Calculated properties

PBE0-D3(BJ)//ωB97X-D3(BJ) gives the reaction CF3COOH(g) + e⁻ → CF2C(O)OH⁺(g) + F(g) + 2e⁻ (parent molecule: trifluoroacetic acid) a thermochemical threshold energy at 0 K of 13.84 eV.